| Compound | Symmetry | Method | Remark | Result | observed |
|---|---|---|---|---|---|
| NbIr3 | Pm-3m | the RPA on formation and cohesion (on PBE's orbitals) | - | random-phase-approximation (RPA) formation energy -0.66 eV/atom; RPA atomization energy per atom 7.59 eV/atom | - |
| B2 PdMg | - | the RPA on formation and cohesion (on PBEsol's orbitals) | - | random-phase-approximation (RPA) formation energy -0.74 eV/atom; RPA atomization energy per atom 3.20 eV/atom | - |
| Li2BeSiO4 | I-4 | the RPA on formation and cohesion (on PBEsol's orbitals) | - | random-phase-approximation (RPA) formation energy -2.83 eV/atom; RPA atomization energy per atom 5.34 eV/atom | - |
| cubic ZnLi2Ge | #216 | the RPA on formation and cohesion (on PBEsol's orbitals) | - | random-phase-approximation (RPA) formation energy -0.35 eV/atom; RPA atomization energy per atom 2.27 eV/atom | - |
| β′-RuNb | - | the RPA on formation and cohesion (on PBEsol's orbitals) | - | random-phase-approximation (RPA) formation energy -0.20 eV/atom | - |
| cubic AlTc2Nb | #225 | the RPA on formation and cohesion (on PBEsol's orbitals) | - | random-phase-approximation (RPA) formation energy -0.35 eV/atom | - |
| tetragonal Ni2LaP2 | #139 | the RPA on formation and cohesion (on PBEsol's orbitals) | - | random-phase-approximation (RPA) formation energy -0.96 eV/atom | - |
| orthorhombic Bi2Ca | #65 | the RPA on formation and cohesion (on PBEsol's orbitals) | - | random-phase-approximation (RPA) formation energy -0.54 eV/atom; RPA atomization energy per atom 2.72 eV/atom | - |
| hexagonal SnNaP | #186 | the RPA on formation and cohesion (on PBEsol's orbitals) | from white Sn | random-phase-approximation (RPA) formation energy -0.41 eV/atom | - |
| cubic CrCs2SiN4 | #216 | the RPA on formation and cohesion (on PBEsol's orbitals) | - | random-phase-approximation (RPA) formation energy -0.54 eV/atom; RPA atomization energy per atom 4.12 eV/atom | - |
| TiTcSi | P-62m | the RPA on formation and cohesion (on PBEsol's orbitals) | from hcp Ti | random-phase-approximation (RPA) formation energy -0.82 eV/atom | - |
| LaYO3 | Cm | the RPA on formation and cohesion (on PBEsol's orbitals) | - | random-phase-approximation (RPA) formation energy -3.68 eV/atom | - |
| berlinite (aluminum phosphate) | - | the RPA on formation and cohesion (on PBEsol's orbitals) | - | random-phase-approximation (RPA) formation energy -2.81 eV/atom; RPA atomization energy per atom 5.51 eV/atom | formation enthalpy -1734 kJ/mol, or -2.995 eV/atom (hexagonal, 298.15 K) |
| tetragonal pentaniobium trisilicide | #140 | the RPA on formation and cohesion (on PBEsol's orbitals) | - | random-phase-approximation (RPA) formation energy -0.70 eV/atom | formation enthalpy -452.2 kJ/mol |
| orthorhombic TlY | #63 | the RPA on formation and cohesion (on PBEsol's orbitals) | - | random-phase-approximation (RPA) formation energy -0.44 eV/atom; RPA atomization energy per atom 3.52 eV/atom | - |
| ZrGa2-type Al2Ti | - | the RPA on formation and cohesion (on PBEsol's orbitals) | from hcp Ti | random-phase-approximation (RPA) formation energy -0.43 eV/atom | - |